Relaxed structures from a DFT study of Al substituting for Hf at the (101) twin boundary in monoclinic HfO2

They can include metastable forms and reference structures, such as a clean host or a free molecule. Learned potentials proposed many of the starting structures, and made any amorphous part.

A periodic cell (1 Al, 79 Hf and 160 O atoms, charge -1), relaxed in r2SCAN:
240
Lattice="5.1817 7.9432 0 -5.1817 7.9432 0 0 0 33.8204" pbc="T T T"
Hf -2.691 7.986 0.144
Hf 2.49 7.986 0.144
O -3.812 6.02 0.202
O 1.369 6.02 0.202
O -1.019 9.164 0.32
O 4.163 9.165 0.32
O -1.573 6.915 1.513
O 3.61 6.915 1.512
O 1.266 3.849 1.578
O 1.266 11.793 1.578
Hf -0.168 5.472 1.651
Hf -0.169 13.414 1.651
Hf 0.219 2.026 1.76
O -1.353 3.728 1.836
Hf 0.219 9.969 1.76
O -1.353 11.67 1.836
O -3.595 8.436 1.921
O 1.587 8.436 1.921
O -0.98 8.991 3.143
O 4.201 8.991 3.143
O 1.298 5.899 3.164
O 1.298 13.843 3.165
Hf -2.342 7.499 3.381
Hf 2.838 7.498 3.38
Hf 2.406 4.066 3.471
Hf 2.405 12.009 3.471
O 0.993 2.605 3.692
O -1.228 5.69 3.67
O 0.994 10.548 3.692
O -1.227 13.632 3.668
O -1.613 3.061 4.816
O -3.836 7.945 4.841
O 1.346 7.943 4.84
O -1.613 11.003 4.818
Hf -0.194 1.621 5.047
Hf -0.194 9.566 5.05
Hf 0.245 6.121 5.161
Hf 0.247 14.066 5.157
O -1.307 7.745 5.339
O 3.874 7.743 5.337
O 1.709 4.726 5.365
O 1.707 12.666 5.365
O 1.295 2.061 6.527
O -0.885 5.081 6.514
O 1.292 10.002 6.527
O -0.879 13.021 6.511
Hf -2.34 3.68 6.744
Hf -2.337 11.627 6.745
Hf -2.781 8.181 6.848
Hf 2.396 8.183 6.842
O -1.233 9.807 7.026
O 3.948 9.808 7.018
O -4.244 6.788 7.057
O 0.929 6.796 7.058
O 1.363 4.138 8.191
O -1.645 7.134 8.193
O 3.535 7.134 8.182
O 1.359 12.052 8.209
Hf -0.182 5.734 8.441
Hf -0.184 13.676 8.434
Hf 0.26 2.306 8.506
Hf 0.249 10.238 8.529
O -1.298 3.919 8.72
O -3.476 8.832 8.737
O 1.706 8.837 8.737
O -1.299 11.865 8.724
O -3.881 6.137 9.897
O 1.298 6.173 9.911
O -0.916 9.223 9.883
O 4.305 9.206 9.855
Hf -2.352 7.783 10.119
Hf 2.852 7.802 10.108
Hf -2.777 4.341 10.23
Hf 2.416 4.371 10.243
O 0.979 2.951 10.374
O -1.231 5.985 10.411
O 0.981 10.858 10.415
O -1.232 13.937 10.393
O -1.565 3.36 11.588
O -3.851 8.145 11.575
O 1.351 8.225 11.586
O -1.544 11.385 11.594
Hf -0.116 1.907 11.774
Hf -0.217 9.889 11.802
Hf 0.234 6.424 11.933
Hf 0.221 14.313 11.938
O 1.629 4.972 12.137
O 3.882 8.045 12.067
O -1.305 8.069 12.084
O 1.63 12.866 12.122
O 1.48 2.328 13.001
O 1.317 10.271 13.248
O -1.021 5.545 13.276
O -1.071 13.495 13.327
Hf -2.301 3.959 13.486
Hf 2.369 8.46 13.513
Hf -2.776 8.462 13.599
Hf -2.447 11.892 13.566
O -1.184 2.09 13.727
O -4.132 6.936 13.79
O 1 7.02 13.828
O -1.218 10.067 13.796
O 3.907 7.826 15.106
O 1.378 12.265 15.118
Al -0.41 1.56 15.236
O 1.505 4.513 15.218
Hf -0.228 5.94 15.25
O -1.699 7.591 15.233
O -3.87 9.182 15.249
Hf -0.137 13.919 15.198
O -1.289 4.134 15.275
Hf 0.263 10.493 15.296
O 1.745 9.079 15.391
O -1.155 12.094 15.368
O 1 6.91 16.644
O -4.178 6.92 16.664
O -1.271 9.995 16.692
O -1.214 1.986 16.773
Hf 2.68 7.951 16.88
Hf -2.77 8.452 16.875
Hf -2.336 3.939 17.026
Hf -2.528 11.906 16.951
O 3.783 6.015 17.051
O -1.082 5.614 17.208
O 1.136 10.667 17.244
O 1.46 2.358 17.477
O 1.561 4.98 18.378
O -1.293 8.11 18.424
O 1.651 12.987 18.38
Hf 0.186 6.478 18.546
O 3.955 8.116 18.527
Hf -0.183 9.951 18.635
Hf 0.214 14.39 18.552
Hf -0.129 1.97 18.726
O 1.41 8.245 18.787
O -1.482 11.538 18.811
O -1.551 3.435 18.883
O -3.835 8.168 18.882
O 1.024 2.982 20.115
O -1.242 6.053 20.098
O 3.933 6.063 20.09
O 1 10.921 20.061
Hf 2.419 4.449 20.235
Hf -2.786 4.429 20.262
Hf -2.345 7.862 20.376
Hf 2.83 7.884 20.385
O -3.901 6.219 20.597
O 1.294 6.247 20.573
O -0.935 9.328 20.588
O 4.281 9.307 20.658
O 1.684 8.912 21.746
O -1.296 4.004 21.769
O -3.482 8.903 21.752
O -1.297 11.949 21.759
Hf 0.239 10.328 21.941
Hf 0.262 2.39 21.981
Hf -0.178 5.815 22.055
Hf -0.19 13.763 22.059
O 1.367 4.226 22.284
O -1.647 7.214 22.301
O 3.516 7.206 22.308
O 1.36 12.14 22.266
O -4.26 6.891 23.43
O 0.917 6.898 23.431
O -1.236 1.951 23.468
O -1.236 9.896 23.453
Hf -2.781 8.274 23.64
Hf 2.394 8.279 23.647
Hf -2.346 3.77 23.741
Hf -2.342 11.719 23.741
O 1.29 2.16 23.956
O -0.861 5.144 23.988
O 1.286 10.103 23.951
O -0.856 13.084 23.989
O 1.738 4.861 25.106
O -1.303 7.842 25.139
O 3.877 7.839 25.141
O 1.736 12.802 25.105
Hf 0.246 6.23 25.327
Hf 0.248 14.174 25.33
Hf -0.195 1.723 25.43
Hf -0.193 9.668 25.423
O -3.823 8.058 25.638
O 1.359 8.059 25.639
O -1.676 3.102 25.673
O -1.676 11.044 25.67
O 0.912 2.811 26.786
O -1.232 5.798 26.829
O 0.912 10.755 26.785
O -1.231 13.74 26.83
Hf 2.398 4.184 27.009
Hf 2.397 12.128 27.01
Hf -2.341 7.62 27.112
Hf 2.839 7.617 27.113
O -3.891 6.008 27.318
O 1.291 6.008 27.318
O -0.871 9.008 27.342
O 4.31 9.007 27.344
O -1.31 3.748 28.512
O -3.466 8.687 28.477
O 1.716 8.686 28.477
O -1.31 11.691 28.512
Hf 0.244 2.132 28.695
Hf 0.244 10.075 28.693
Hf -0.193 5.572 28.805
Hf -0.193 13.515 28.806
O 1.345 3.955 29.005
O -1.624 7.003 29.032
O 3.557 7.002 29.032
O 1.345 11.899 29.005
O -4.194 6.571 30.152
O 0.988 6.572 30.152
O -1.228 9.644 30.18
O 3.954 9.644 30.18
Hf -2.775 8.027 30.381
Hf 2.406 8.027 30.381
Hf -2.343 11.457 30.473
Hf 2.838 11.457 30.473
O -0.973 5.002 30.704
O -3.884 9.86 30.679
O 1.297 9.86 30.679
O -0.973 12.944 30.705
O 1.59 4.461 31.924
O 1.59 12.404 31.924
O -1.35 7.69 32.01
O 3.831 7.69 32.011
Hf 0.22 5.992 32.091
Hf 0.22 13.935 32.091
Hf -0.168 1.493 32.203
Hf -0.168 9.437 32.203
O -1.573 2.937 32.335
O -3.913 7.816 32.267
O 1.268 7.816 32.267
O -1.573 10.88 32.335
O -1.019 5.193 33.527
O -1.019 13.136 33.527
O -3.814 9.992 33.642
O 1.368 9.993 33.642
Hf 2.492 4.015 33.708
Hf 2.492 11.959 33.708

A periodic cell (80 Hf and 160 O atoms), relaxed in r2SCAN:
240
Lattice="5.1817 7.9432 0 -5.1817 7.9432 0 0 0 33.8204" pbc="T T T"
Hf -2.694 7.987 0.148
Hf 2.487 7.987 0.148
O -3.817 6.021 0.209
O 1.365 6.021 0.209
O -1.022 9.164 0.326
O 4.159 9.165 0.326
O -1.577 6.911 1.52
O 3.604 6.911 1.52
O 1.265 3.847 1.586
O 1.265 11.791 1.586
Hf -0.171 5.469 1.651
Hf -0.171 13.412 1.651
Hf 0.217 2.024 1.763
O -1.354 3.724 1.845
Hf 0.217 9.967 1.763
O -1.354 11.667 1.845
O -3.597 8.434 1.929
O 1.585 8.434 1.929
O 1.294 5.894 3.176
O -0.978 8.981 3.152
O 4.204 8.982 3.152
O 1.294 13.837 3.176
Hf -2.347 7.493 3.381
Hf 2.835 7.493 3.381
Hf 2.403 4.063 3.472
Hf 2.403 12.006 3.472
O 0.989 2.604 3.702
O -1.232 5.681 3.678
O 0.988 10.547 3.702
O -1.232 13.624 3.678
O -1.625 3.044 4.827
O -1.625 10.987 4.827
O -3.839 7.936 4.853
O 1.342 7.936 4.853
Hf -0.197 1.612 5.047
Hf -0.197 9.555 5.047
Hf 0.241 6.115 5.158
Hf 0.241 14.058 5.158
O -1.313 7.731 5.347
O 3.869 7.731 5.347
O 1.708 4.721 5.379
O 1.708 12.665 5.379
O 1.288 2.049 6.542
O -0.875 5.054 6.52
O 1.288 9.993 6.542
O -0.875 12.997 6.52
Hf -2.343 3.663 6.739
Hf -2.343 11.607 6.739
Hf -2.788 8.172 6.842
Hf 2.394 8.172 6.842
O -1.235 9.785 7.032
O 3.947 9.785 7.032
O -4.265 6.793 7.073
O 0.917 6.793 7.073
O 1.358 4.106 8.223
O -1.674 7.095 8.193
O 3.507 7.095 8.193
O 1.358 12.049 8.223
Hf -0.195 5.714 8.428
Hf -0.195 13.658 8.428
Hf 0.247 2.28 8.52
Hf 0.247 10.223 8.52
O -1.306 3.888 8.725
O -1.306 11.831 8.725
O -3.456 8.842 8.755
O 1.726 8.842 8.755
O -3.895 6.152 9.915
O 1.286 6.152 9.915
O -0.865 9.145 9.874
O 4.317 9.145 9.874
Hf -2.342 7.766 10.106
Hf 2.84 7.766 10.106
Hf -2.787 4.331 10.208
Hf 2.395 4.331 10.208
O 0.927 2.94 10.428
O -1.236 5.945 10.406
O 0.927 10.883 10.428
O -1.236 13.888 10.406
O -1.656 3.273 11.568
O -3.817 8.206 11.6
O 1.365 8.206 11.6
O -1.656 11.216 11.568
Hf -0.189 1.88 11.789
Hf -0.189 9.823 11.789
Hf 0.249 6.382 11.9
Hf 0.249 14.325 11.9
O 1.677 4.95 12.12
O -1.29 8.001 12.094
O 3.891 8.001 12.094
O 1.677 12.893 12.12
O -0.937 5.391 13.245
O -0.937 13.334 13.245
O 1.284 2.313 13.269
O 1.284 10.256 13.269
Hf -2.351 3.931 13.476
Hf -2.351 11.874 13.476
Hf -2.783 8.444 13.566
Hf 2.399 8.444 13.566
O -1.242 2.1 13.771
O -4.152 6.956 13.795
O 1.03 6.956 13.795
O -1.242 10.043 13.771
O -1.533 7.503 15.019
O 3.649 7.503 15.018
O 1.406 4.27 15.103
O 1.406 12.213 15.103
Hf -0.165 5.97 15.185
Hf -0.165 13.913 15.185
Hf 0.223 2.525 15.296
Hf 0.223 10.469 15.296
O -1.213 4.147 15.361
O -3.553 9.026 15.428
O 1.629 9.026 15.427
O -1.213 12.09 15.361
O -4.108 6.773 16.621
O 1.074 6.772 16.621
O -1.313 9.917 16.739
O 3.869 9.917 16.739
Hf -2.436 7.951 16.8
Hf 2.746 7.95 16.8
Hf -2.436 3.979 17.058
O -1.313 5.945 17.118
O 3.869 5.945 17.118
Hf -2.436 11.922 17.058
O 1.074 2.801 17.236
O 1.074 10.744 17.236
O 1.629 5.054 18.43
O 1.629 12.998 18.43
O -1.213 8.118 18.496
O 3.969 8.118 18.496
Hf 0.223 6.497 18.561
Hf 0.223 14.44 18.561
Hf -0.165 1.999 18.673
Hf -0.165 9.942 18.673
O -1.533 3.532 18.839
O -3.776 8.242 18.754
O 1.406 8.242 18.754
O -1.533 11.475 18.839
O 1.03 2.984 20.062
O -1.242 6.072 20.086
O 3.94 6.072 20.086
O 1.03 10.927 20.062
Hf -2.783 4.473 20.291
Hf 2.399 4.473 20.291
Hf -2.351 7.903 20.382
Hf 2.83 7.903 20.382
O -3.898 6.284 20.588
O 1.284 6.285 20.588
O -0.937 9.362 20.612
O 4.245 9.362 20.612
O -3.505 8.921 21.737
O 1.677 8.921 21.737
O -1.29 4.03 21.763
O -1.29 11.973 21.763
Hf 0.249 2.411 21.957
Hf 0.249 10.354 21.957
Hf -0.189 5.851 22.069
Hf -0.189 13.794 22.069
O 1.365 4.234 22.257
O -1.656 7.244 22.289
O 3.526 7.244 22.289
O 1.365 12.178 22.257
O -4.254 6.911 23.43
O 0.927 6.911 23.43
O -1.236 1.973 23.452
O -1.236 9.916 23.452
Hf -2.787 8.302 23.649
Hf 2.395 8.302 23.649
Hf -2.342 3.794 23.752
Hf -2.342 11.737 23.752
O 1.286 2.18 23.942
O 1.286 10.124 23.942
O -0.865 5.173 23.983
O -0.865 13.116 23.983
O 1.726 4.87 25.103
O -1.306 7.86 25.133
O 3.876 7.86 25.133
O 1.726 12.814 25.103
Hf 0.247 6.251 25.338
Hf 0.246 14.194 25.338
Hf -0.195 1.743 25.43
Hf -0.195 9.686 25.43
O -3.824 8.077 25.635
O 1.358 8.077 25.635
O -1.674 3.123 25.665
O -1.674 11.067 25.665
O 0.917 2.821 26.785
O -1.235 5.814 26.826
O 0.917 10.764 26.785
O -1.235 13.757 26.826
Hf 2.394 4.2 27.016
Hf 2.394 12.143 27.016
Hf -2.343 7.635 27.118
Hf 2.838 7.635 27.118
O -3.894 6.021 27.316
O 1.288 6.021 27.316
O -0.875 9.026 27.338
O 4.306 9.026 27.338
O -1.313 3.759 28.511
O -3.473 8.693 28.479
O 1.708 8.693 28.479
O -1.313 11.703 28.511
Hf 0.241 2.143 28.699
Hf 0.241 10.086 28.699
Hf -0.197 5.583 28.811
Hf -0.197 13.526 28.811
O 1.342 3.964 29.004
O -1.625 7.016 29.031
O 3.557 7.016 29.031
O 1.342 11.907 29.004
O -4.193 6.575 30.155
O 0.988 6.575 30.155
O -1.232 9.653 30.18
O 3.95 9.653 30.18
Hf -2.779 8.034 30.386
Hf 2.403 8.034 30.386
Hf -2.347 11.464 30.476
Hf 2.835 11.464 30.476
O -0.978 5.01 30.706
O -3.888 9.865 30.681
O 1.294 9.865 30.681
O -0.978 12.953 30.706
O 1.585 4.463 31.929
O 1.585 12.406 31.929
O -1.354 7.695 32.013
O 3.828 7.695 32.013
Hf 0.217 5.995 32.095
Hf 0.216 13.939 32.095
Hf -0.171 1.497 32.206
Hf -0.171 9.44 32.206
O -1.577 2.939 32.338
O -3.917 7.819 32.271
O 1.265 7.819 32.271
O -1.577 10.882 32.338
O -1.022 5.193 33.532
O -1.022 13.136 33.532
O -3.817 9.992 33.649
O 1.365 9.992 33.649
Hf 2.487 4.015 33.71
Hf 2.488 11.958 33.71

A periodic cell (1 Al, 79 Hf and 160 O atoms, charge -1), relaxed in r2SCAN:
240
Lattice="5.1817 7.9432 0 -5.1817 7.9432 0 0 0 33.8204" pbc="T T T"
Hf -2.655 7.937 0.137
Hf 2.527 7.937 0.136
O -3.776 5.972 0.195
O 1.406 5.972 0.195
O -0.983 9.117 0.313
O 4.198 9.117 0.313
O -1.535 6.865 1.505
O 3.647 6.865 1.505
O 1.304 3.8 1.571
Hf -0.13 5.423 1.645
O 1.305 11.743 1.571
Hf -0.131 13.365 1.644
Hf 0.256 1.977 1.753
O -1.314 3.679 1.831
Hf 0.256 9.92 1.753
O -1.314 11.621 1.831
O -3.556 8.388 1.915
O 1.625 8.388 1.914
O -0.939 8.94 3.138
O 4.242 8.94 3.138
O 1.337 5.85 3.158
O 1.337 13.793 3.159
Hf 2.877 7.449 3.374
Hf -2.304 7.45 3.375
Hf 2.445 4.017 3.465
Hf 2.445 11.96 3.464
O 1.031 2.557 3.686
O -1.188 5.641 3.664
O 1.032 10.5 3.686
O -1.188 13.583 3.663
O -1.574 3.009 4.81
O -3.796 7.895 4.835
O 1.386 7.894 4.834
O -1.575 10.95 4.812
Hf -0.153 1.571 5.042
Hf -0.153 9.515 5.045
Hf 0.285 6.072 5.155
Hf 0.286 14.017 5.151
O -1.268 7.695 5.334
O 3.914 7.693 5.332
O 1.752 4.679 5.361
O 1.75 12.62 5.361
O -0.84 5.028 6.508
O -3.846 9.953 6.524
O 1.333 9.952 6.523
O -0.836 12.967 6.505
Hf -2.298 3.629 6.736
Hf -2.297 11.573 6.739
Hf -2.739 8.131 6.845
Hf 2.439 8.133 6.838
O -1.19 9.754 7.021
O 3.991 9.756 7.013
O -4.211 6.746 7.054
O 0.966 6.751 7.055
O 1.406 4.087 8.189
O -1.61 7.074 8.188
O 3.568 7.076 8.178
O 1.401 12.004 8.202
Hf -0.139 5.683 8.435
Hf -0.146 13.625 8.426
Hf 0.299 2.252 8.51
Hf 0.293 10.186 8.523
O -1.256 3.866 8.71
O -3.418 8.796 8.74
O 1.759 8.793 8.737
O -1.259 11.808 8.719
O -3.839 6.093 9.886
O 1.339 6.124 9.91
O -0.843 9.144 9.876
O 4.351 9.139 9.854
Hf -2.3 7.733 10.119
Hf 2.891 7.747 10.11
Hf -2.733 4.293 10.21
Hf 2.451 4.313 10.231
O 0.991 2.922 10.375
O -1.184 5.929 10.407
O 1.015 10.818 10.412
O -1.189 13.88 10.386
O -1.547 3.284 11.571
O -3.8 8.111 11.569
O 1.406 8.17 11.601
O -1.532 11.27 11.566
Hf -0.089 1.848 11.784
Hf -0.147 9.812 11.802
Hf 0.281 6.376 11.932
Hf 0.281 14.259 11.91
O 1.696 4.937 12.145
O -1.263 8.014 12.086
O 3.931 7.989 12.078
O 1.708 12.832 12.103
O -3.657 10.233 12.969
O -0.932 13.33 13.249
O -0.986 5.495 13.271
O 1.386 10.233 13.255
Hf -2.266 3.887 13.456
Hf -2.354 11.804 13.514
Hf -2.784 8.441 13.588
Hf 2.468 8.404 13.562
O -1.037 2.092 13.771
O -4.108 6.906 13.782
O 1.018 6.984 13.839
O -1.148 10.013 13.785
O 3.664 7.446 15.011
O 1.454 12.218 15.123
Al 0.072 2.562 15.248
O 1.392 3.99 15.215
Hf -0.296 6.037 15.23
O -1.669 7.554 15.223
O -3.795 9.206 15.234
Hf -0.115 13.897 15.173
O -1.176 4.078 15.257
Hf 0.312 10.478 15.293
O -1.172 12.083 15.332
O 1.782 9.073 15.416
O 1.102 6.781 16.593
O -4.16 6.907 16.636
O -1.028 2.074 16.716
O -1.215 9.969 16.687
Hf 2.766 7.896 16.776
Hf -2.794 8.447 16.872
Hf -2.299 3.89 17.034
Hf -2.424 11.851 16.994
O -1.294 13.825 17.12
O -1.065 5.59 17.179
O 1.172 10.653 17.25
O 1.516 2.325 17.493
O 1.593 4.921 18.373
O -1.273 8.06 18.397
O 1.694 12.96 18.374
Hf 0.228 6.427 18.526
O 3.961 8.093 18.465
Hf 0.244 14.342 18.535
Hf -0.132 9.875 18.631
Hf -0.111 1.932 18.696
O 1.406 8.193 18.764
O -1.464 11.45 18.835
O -1.542 3.39 18.889
O -3.817 8.139 18.867
O 1.032 2.949 20.103
O -1.204 6.006 20.077
O 1.028 10.879 20.053
O -1.22 13.97 20.072
Hf 2.438 4.4 20.239
Hf -2.762 4.391 20.263
Hf -2.315 7.814 20.353
Hf 2.85 7.841 20.353
O -3.869 6.183 20.593
O 1.323 6.204 20.559
O 4.308 9.249 20.631
O -0.893 9.263 20.58
O -3.448 8.864 21.733
O 1.716 8.867 21.727
O -1.269 11.905 21.748
O -1.271 3.96 21.759
Hf 0.269 10.281 21.93
Hf 0.285 2.337 21.959
Hf -0.151 5.771 22.041
Hf -0.165 13.725 22.046
O 1.394 4.179 22.271
O -1.624 7.162 22.284
O 3.539 7.162 22.286
O 1.385 12.098 22.258
O -4.236 6.852 23.418
O 0.944 6.854 23.417
O -1.208 9.851 23.441
O -1.209 1.905 23.453
Hf -2.752 8.229 23.624
Hf 2.425 8.232 23.629
Hf -2.317 3.725 23.73
Hf -2.313 11.673 23.73
O 1.317 2.114 23.941
O 1.314 10.056 23.936
O -0.833 5.101 23.976
O -0.831 13.044 23.976
O 1.766 4.815 25.095
O -1.274 7.798 25.126
O 3.905 7.795 25.128
O 1.764 12.757 25.093
Hf 0.275 6.185 25.315
Hf 0.277 14.129 25.318
Hf -0.165 1.677 25.416
Hf -0.163 9.622 25.411
O -3.793 8.012 25.627
O 1.388 8.013 25.627
O -1.644 3.058 25.66
O -1.644 11 25.658
O 0.944 2.764 26.775
O -1.202 5.754 26.817
O 0.944 10.707 26.774
O -1.201 13.695 26.818
Hf 2.428 4.138 26.998
Hf 2.428 12.082 26.998
Hf -2.311 7.574 27.1
Hf 2.869 7.572 27.101
O -3.86 5.962 27.308
O 1.322 5.962 27.308
O -0.842 8.963 27.33
O 4.34 8.963 27.331
O -1.279 3.703 28.502
O -3.436 8.638 28.467
O 1.746 8.638 28.467
O -1.279 11.646 28.502
Hf 0.275 2.085 28.683
Hf 0.275 10.028 28.682
Hf -0.162 5.526 28.795
Hf -0.162 13.469 28.795
O 1.376 3.908 28.995
O -1.591 6.957 29.021
O 3.59 6.957 29.021
O 1.377 11.851 28.994
O -4.16 6.523 30.143
O 1.021 6.523 30.143
O -1.196 9.598 30.169
O 3.986 9.598 30.169
Hf -2.742 7.98 30.371
Hf 2.439 7.98 30.372
Hf -2.311 11.41 30.462
Hf 2.871 11.41 30.462
O -0.941 4.955 30.695
O -3.852 9.812 30.67
O 1.33 9.812 30.67
O -0.941 12.898 30.696
O 1.624 4.412 31.916
O 1.624 12.356 31.916
O -1.316 7.643 32.002
O 3.866 7.643 32.002
Hf 0.254 5.944 32.082
Hf 0.254 13.887 32.082
Hf -0.133 1.446 32.194
Hf -0.133 9.389 32.194
O -1.539 2.889 32.325
O -3.879 7.768 32.259
O 1.303 7.768 32.259
O -1.539 10.832 32.325
O -0.983 5.144 33.52
O -0.982 13.086 33.52
O -3.779 9.944 33.634
O 1.403 9.944 33.634
Hf 2.527 3.967 33.699
Hf 2.527 11.91 33.699

A periodic cell (80 Hf and 160 O atoms), relaxed in r2SCAN:
240
Lattice="5.1817 7.9432 0 -5.1817 7.9432 0 0 0 33.8204" pbc="T T T"
Hf -2.655 7.94 0.134
Hf 2.527 7.941 0.134
O -3.777 5.975 0.195
O 1.405 5.975 0.195
O -0.983 9.12 0.313
O 4.198 9.12 0.314
O -1.536 6.868 1.506
O 3.645 6.868 1.506
O 1.305 3.803 1.572
Hf -0.131 5.425 1.638
O 1.305 11.746 1.572
Hf -0.131 13.368 1.638
Hf 0.257 1.98 1.748
Hf 0.257 9.923 1.748
O -1.314 3.68 1.833
O -1.314 11.623 1.833
O -3.558 8.389 1.915
O 1.624 8.389 1.915
O -0.939 8.942 3.139
O 4.242 8.942 3.139
O 1.334 5.852 3.162
O 1.334 13.796 3.161
Hf -2.306 7.453 3.367
Hf 2.875 7.452 3.367
Hf 2.444 4.021 3.458
Hf 2.444 11.965 3.456
O 1.032 2.56 3.687
O -1.191 5.642 3.665
O 1.032 10.503 3.687
O -1.191 13.584 3.665
O -1.58 3.01 4.813
O -3.798 7.898 4.838
O 1.384 7.897 4.838
O -1.581 10.952 4.814
Hf -0.156 1.574 5.032
Hf -0.156 9.518 5.033
Hf 0.283 6.076 5.144
Hf 0.283 14.02 5.142
O -1.271 7.695 5.334
O 3.911 7.694 5.334
O 1.747 4.681 5.364
O 1.746 12.623 5.363
O -0.837 5.024 6.507
O -3.852 9.957 6.526
O 1.33 9.956 6.527
O -0.836 12.965 6.507
Hf -2.3 3.63 6.723
Hf -2.301 11.574 6.726
Hf -2.746 8.136 6.826
Hf 2.435 8.137 6.826
O -1.194 9.753 7.019
O 3.988 9.753 7.017
O -4.218 6.753 7.055
O 0.964 6.753 7.057
O 1.401 4.078 8.205
O -1.624 7.07 8.18
O 3.554 7.07 8.179
O 1.399 12.015 8.206
Hf -0.148 5.684 8.418
Hf -0.154 13.628 8.412
Hf 0.291 2.251 8.5
Hf 0.29 10.191 8.505
O -1.261 3.861 8.71
O -3.422 8.802 8.738
O 1.756 8.799 8.739
O -1.264 11.804 8.718
O -3.853 6.121 9.893
O 1.33 6.119 9.908
O -0.835 9.134 9.865
O 4.351 9.127 9.858
Hf -2.298 7.738 10.089
Hf 2.88 7.739 10.093
Hf -2.744 4.306 10.185
Hf 2.439 4.309 10.203
O 0.986 2.907 10.401
O -1.195 5.923 10.397
O 0.994 10.834 10.409
O -1.198 13.865 10.39
O -1.582 3.284 11.558
O -3.772 8.164 11.59
O 1.409 8.17 11.598
O -1.588 11.22 11.571
Hf -0.136 1.858 11.766
Hf -0.143 9.803 11.776
Hf 0.281 6.359 11.913
Hf 0.279 14.293 11.887
O 1.703 4.928 12.131
O -1.236 7.988 12.075
O 3.936 7.98 12.079
O 1.688 12.844 12.087
O 1.353 2.322 13.184
O -0.918 13.334 13.237
O -0.966 5.455 13.257
O 1.334 10.232 13.255
Hf -2.325 3.916 13.44
Hf -2.728 8.388 13.543
Hf -2.315 11.838 13.474
Hf 2.44 8.402 13.555
O -1.188 2.071 13.739
O -4.083 6.884 13.772
O 1.028 6.959 13.823
O -1.196 10 13.772
O 3.69 7.471 15.023
O 1.429 12.205 15.109
Hf 0.207 2.529 15.25
O 1.445 4.183 15.201
Hf -0.242 6.019 15.233
O -1.606 7.508 15.216
O -3.639 9.007 15.244
Hf -0.104 13.892 15.176
O -1.227 4.122 15.271
Hf 0.285 10.459 15.284
O -1.168 12.075 15.323
O 1.727 9.041 15.412
O 1.115 6.782 16.613
O -4.124 6.864 16.644
O -1.209 2.012 16.748
O -1.257 9.96 16.703
Hf 2.765 7.918 16.787
Hf -2.705 8.356 16.904
Hf -2.37 11.879 17.033
Hf -2.353 3.921 17.053
O -1.268 13.805 17.128
O -1.05 5.585 17.199
O 1.123 10.68 17.236
O 1.34 2.389 17.275
O 1.617 4.919 18.384
O -1.223 8.047 18.413
O 1.691 12.966 18.395
Hf 0.249 6.418 18.542
O 3.994 8.072 18.474
Hf 0.256 14.365 18.56
Hf -0.142 1.938 18.711
Hf -0.108 9.867 18.657
O -3.769 8.184 18.837
O 1.436 8.204 18.763
O -1.496 11.401 18.845
O -1.551 3.398 18.889
O 1.045 2.929 20.075
O -1.201 6.005 20.087
O 1.033 10.888 20.056
O -1.216 13.95 20.07
Hf -2.755 4.405 20.288
Hf 2.437 4.398 20.269
Hf -2.299 7.822 20.382
Hf 2.856 7.833 20.371
O -3.871 6.208 20.586
O 1.326 6.205 20.56
O 4.315 9.249 20.626
O -0.871 9.255 20.593
O -3.441 8.868 21.735
O 1.727 8.871 21.726
O -1.26 3.956 21.758
O -1.26 11.9 21.752
Hf 0.28 10.287 21.95
Hf 0.291 2.338 21.968
Hf -0.147 5.775 22.058
Hf -0.159 13.727 22.061
O 1.401 4.171 22.255
O -1.626 7.16 22.292
O 3.541 7.158 22.285
O 1.397 12.109 22.256
O -1.2 1.903 23.449
O -4.232 6.857 23.418
O 0.954 6.856 23.415
O -1.2 9.849 23.443
Hf -2.748 8.234 23.643
Hf 2.432 8.236 23.641
Hf -2.308 3.728 23.743
Hf -2.306 11.673 23.743
O 1.323 2.117 23.939
O 1.321 10.06 23.933
O -0.819 5.098 23.975
O -0.821 13.042 23.976
O 1.77 4.816 25.092
O -1.268 7.796 25.127
O 3.911 7.795 25.126
O 1.77 12.761 25.092
Hf 0.282 6.189 25.326
Hf 0.282 14.133 25.328
Hf -0.159 1.68 25.425
Hf -0.157 9.624 25.421
O -3.787 8.015 25.626
O 1.394 8.016 25.624
O -1.643 3.057 25.658
O -1.642 11 25.657
O 0.95 2.767 26.774
O -1.196 5.753 26.817
O 0.95 10.71 26.773
O -1.197 13.696 26.817
Hf 2.432 4.142 27.005
Hf 2.432 12.085 27.006
Hf -2.306 7.576 27.109
Hf 2.874 7.575 27.108
O -3.856 5.964 27.306
O 1.326 5.964 27.305
O -0.835 8.965 27.33
O 4.346 8.964 27.331
O -1.275 3.703 28.501
O -3.433 8.641 28.467
O 1.748 8.64 28.467
O -1.275 11.646 28.501
Hf 0.279 2.088 28.689
Hf 0.279 10.031 28.688
Hf -0.158 5.528 28.8
Hf -0.159 13.471 28.8
O 1.38 3.91 28.993
O -1.588 6.959 29.021
O 3.593 6.959 29.021
O 1.38 11.853 28.993
O -4.156 6.524 30.143
O 1.025 6.524 30.143
O -1.193 9.599 30.17
O 3.989 9.599 30.17
Hf -2.74 7.982 30.374
Hf 2.442 7.982 30.374
Hf -2.309 11.412 30.465
Hf 2.873 11.412 30.465
O -0.939 4.957 30.695
O -3.85 9.814 30.669
O 1.332 9.814 30.669
O -0.939 12.9 30.695
O 1.624 4.413 31.916
O 1.624 12.357 31.916
O -1.316 7.645 32.004
O 3.866 7.645 32.004
Hf 0.255 5.946 32.082
Hf 0.255 13.89 32.082
Hf -0.133 1.448 32.194
Hf -0.132 9.391 32.194
O -1.538 2.891 32.325
O -3.878 7.77 32.258
O 1.304 7.77 32.258
O -1.538 10.834 32.326
O -0.983 5.145 33.52
O -0.983 13.089 33.52
O -3.778 9.945 33.636
O 1.404 9.945 33.636
Hf 2.527 3.968 33.697
Hf 2.528 11.911 33.697
